We ran GGA-PBE on the (010) surface of YInB2N4 (Cm) (7.2 Å film) and found that its surface energy is 0.02 J/m2. We ran EAM (force field) on a (001) slab of monoclinic CoNiAl2 (P21) (thickness t = 9.1 Å) and found that its surface energy is 2.63 J/m2. We ran MACE-MPA-0 (machine-learned potential) on the (001) surface of CoCrSi2 (P21) (13.7 Å film) and found that its surface energy is 2.06 J/m2. When a (100) slab of orthorhombic SnGeO4 (Cmmm) (thickness t = 13.1 Å) is calculated with MACE-MPA-0 (machine-learned potential), the surface energy is 0.95 J/m2. We ran MACE-MPA-0 (machine-learned potential) on a (100) slab of tetragonal GdFe2Ge2 (I4/mmm) (thickness t = 8.0 Å) and found that its surface energy is 1.45 J/m2. When a (010) slab of orthorhombic WMoSi4 (Cmmm) (thickness t = 15.7 Å) is calculated with PET-MAD-S 1.6 (machine-learned potential), the surface energy is 2.11 J/m2. We ran Buckingham (force field) on the (10-11) surface of TiO2 (P3121) (7.8 Å film) and found that its surface energy is 0.36 J/m2. As measured, TiO2 (rutile, P42/mnm) has a mean surface energy of 2.2 J/m² (surface enthalpy). When the (11-20) surface of Zr2CN (R-3m) (8.2 Å film) is calculated with PET-OMAD-S (machine-learned potential), the surface energy is 3.15 J/m2.